Within r2SCAN-D4//PBE0-D3(BJ), the gas-phase reaction SiH3(dmp) → SiH3 + dmp (dmp: 3-dimethylaminopropyl) (remark: not checked against measurements) is found to have a ΔH$_{diss}$(298 K) of the bond of 328.2 kJ/mol.
the gas-phase reaction NbCl5(PMe3) → NbCl5 + PMe3 was studied in PBE0-D3(BJ) (remark: not checked against measurements), where its ΔH$_{diss}$(298 K) of the bond equals 133.1 kJ/mol and its entropy change of the reaction at 298 K and 1 bar equals 158 J/(mol K).
the gas-phase reaction TeH(NMe2) → TeH + NMe2 was studied in ωB97M-V//PBE0-D3(BJ) (remark: not checked against measurements; spin-orbit coupling is treated only roughly), where its ΔH$_{diss}$(298 K) of the bond equals 161.5 kJ/mol, its ΔG (298 K, 1 bar) equals 113 kJ/mol, its ΔG (500 K, 1 bar) equals 82 kJ/mol and its ΔG (700 K, 1 bar) equals 51 kJ/mol.
Within ωB97M-V//PBE0-D3(BJ) in PySCF, the gas-phase reaction ZrCl3(NEtMe) → ZrCl2(NEtMe) + Cl (remark: not checked against measurements) is found to have a ΔH$_{diss}$(298 K) of the bond of 488.2 kJ/mol.
Within ωB97M(2)//PBE0-D3(BJ), the gas-phase reaction VCl → V + Cl (remark: a ground state's spin is unsure) is found to have a ΔH$_{diss}$(298 K) of the bond of 413.8 kJ/mol.
Within PBE0-D3(BJ), the gas-phase reaction SbMe2(OSiMe3) → SbMe2 + OSiMe3 (remark: not checked against measurements) is found to have a ΔH$_{diss}$(298 K) of the bond of 348.5 kJ/mol and an entropy change of the reaction at 298 K and 1 bar of 176 J/(mol K).
the gas-phase reaction Al(NH2)2(NMe2) → Al(NH2)2 + NMe2 was studied in ωB97M(2)//PBE0-D3(BJ) (remark: not checked against measurements), where its ΔH$_{diss}$(298 K) of the bond equals 388.8 kJ/mol.
the gas-phase reaction In(dmamp) → In + dmamp (dmamp: 1-dimethylamino-2-methyl-2-propoxo) was studied in CCSD(T)//PBE0-D3(BJ) (remark: not checked against measurements; spin-orbit coupling is treated only roughly; the program warned about an electronic state), where its ΔH$_{diss}$(298 K) of the bond equals 383.7 kJ/mol.
the gas-phase reaction In(CH2SiMe3)Cl2 → InCl2 + CH2SiMe3 was studied in ωB97M-V//PBE0-D3(BJ) (remark: not checked against measurements), where its ΔH$_{diss}$(298 K) of the bond equals 273.6 kJ/mol, its ΔG (298 K, 1 bar) equals 217 kJ/mol, its ΔG (500 K, 1 bar) equals 176 kJ/mol and its ΔG (700 K, 1 bar) equals 135 kJ/mol.
the gas-phase reaction GeH3(OMe) → GeH3 + OMe was studied in PBE0-D3(BJ) (remark: not checked against measurements), where its ΔH$_{diss}$(298 K) of the bond equals 340.8 kJ/mol and its entropy change of the reaction at 298 K and 1 bar equals 155 J/(mol K).
Within ωB97M(2)//PBE0-D3(BJ), the gas-phase reaction Zr(NMe2)4(PMe3) → Zr(NMe2)4 + PMe3 (remark: not checked against measurements) is found to have a ΔH$_{diss}$(298 K) of the bond of 49.1 kJ/mol.
Within ωB97M(2)//PBE0-D3(BJ), the gas-phase reaction SeH(OSiMe3) → SeH + OSiMe3 (remark: not checked against measurements) is found to have a ΔH$_{diss}$(298 K) of the bond of 270.1 kJ/mol.
Within ωB97M-V//PBE0-D3(BJ), the gas-phase reaction BCl2 → BCl + Cl (remark: not checked against measurements) is found to have a ΔH$_{diss}$(298 K) of the bond of 330.9 kJ/mol, a ΔG (298 K, 1 bar) of 299 kJ/mol, a ΔG (500 K, 1 bar) of 276 kJ/mol and a ΔG (700 K, 1 bar) of 254 kJ/mol.
the gas-phase reaction TaF5(NH2Me) → TaF5 + MeNH2 was studied in ωB97M(2)//PBE0-D3(BJ) (remark: not checked against measurements), where its ΔH$_{diss}$(298 K) of the bond equals 146.9 kJ/mol.
Within r2SCAN-D4//PBE0-D3(BJ), the gas-phase reaction Ir(thd)(cod) → Ir(thd) + cod (cod: 1,5-cyclooctadiene, thd: 2,2,6,6-tetramethyl-3,5-heptanedionato) (remark: not checked against measurements) is found to have a ΔH$_{diss}$(298 K) of the bond of 496.2 kJ/mol.
the gas-phase reaction InCl2(SMe) → InCl2 + SMe was studied in ωB97M(2)//PBE0-D3(BJ) (remark: not checked against measurements), where its ΔH$_{diss}$(298 K) of the bond equals 274.7 kJ/mol.
Within PBE0-D3(BJ), the gas-phase reaction TaCl4(NMe2) → TaCl3(NMe2) + Cl is found to have a ΔH$_{diss}$(298 K) of the bond of 364.1 kJ/mol and an entropy change of the reaction at 298 K and 1 bar of 139 J/(mol K).
Within CCSD(T)//PBE0-D3(BJ), the gas-phase reaction NiF2 → NiF + F (remark: the program warned about an electronic state; a large T1 diagnostic) is found to have a ΔH$_{diss}$(298 K) of the bond of 503.6 kJ/mol.
Within ωB97M-V//PBE0-D3(BJ), the gas-phase reaction IrF2 → IrF + F (remark: not checked against measurements; unsure, as CCSD(T) disagrees; spin-orbit coupling is treated only roughly) is found to have a ΔH$_{diss}$(298 K) of the bond of 492.3 kJ/mol, a ΔG (298 K, 1 bar) of 454 kJ/mol, a ΔG (500 K, 1 bar) of 427 kJ/mol and a ΔG (700 K, 1 bar) of 400 kJ/mol.
the gas-phase reaction NbCl3 → NbCl2 + Cl was studied in ωB97M(2)//PBE0-D3(BJ) (remark: not checked against measurements), where its ΔH$_{diss}$(298 K) of the bond equals 414.3 kJ/mol.
Within r2SCAN-D4//PBE0-D3(BJ), the gas-phase reaction GaMe2(hmds) → GaMe2 + hmds (hmds: bis(trimethylsilyl)amido) (remark: not checked against measurements) is found to have a ΔH$_{diss}$(298 K) of the bond of 378.0 kJ/mol.
Within r2SCAN-D4//PBE0-D3(BJ), the gas-phase reaction TaCl5(CO) → TaCl5 + CO (remark: not checked against measurements) is found to have a ΔH$_{diss}$(298 K) of the bond of 42.2 kJ/mol.
the gas-phase reaction SiMe3(SiH3) → SiMe2(SiH3) + Me was studied in ωB97M(2)//PBE0-D3(BJ), where its ΔH$_{diss}$(298 K) of the bond equals 376.3 kJ/mol.
the gas-phase reaction MoCl5(py) → MoCl5 + pyridine (py: pyridine) was studied in ωB97M-V//PBE0-D3(BJ) (remark: this method missed its lab check), where its ΔH$_{diss}$(298 K) of the bond equals 106.2 kJ/mol, its ΔG (298 K, 1 bar) equals 56 kJ/mol, its ΔG (500 K, 1 bar) equals 20 kJ/mol and its ΔG (700 K, 1 bar) equals -15 kJ/mol.